First-principles data

A substitutional zinc impurity at the gold site (Zn_Au) (8-fold site) in Sr3Au9Ag2 (space group C2/m, monoclinic) (1 out of 18) was studied in r2SCAN, where its DOS near EF (about ±0.4 eV) equals 0.276 states/eV per atom.